{"formula": "an isolated pair of neutral Hf and Hg atoms", "case": "lowest electronic state found, head-on collision, by centre-of-mass energy", "xc": "scalar-relativistic ωB97M-V", "remark": "not checked against measurements; lacks spin-orbit coupling, which matters here", "distance of closest approach (at 1 eV) [Å]": 2.348, "distance of closest approach (at 3 eV) [Å]": 2.130, "distance of closest approach (at 10 eV) [Å]": 1.842, "distance of closest approach (at 30 eV) [Å]": 1.559, "distance of closest approach (at 100 eV) [Å]": 1.258, "distance of closest approach (at 300 eV) [Å]": 1.010}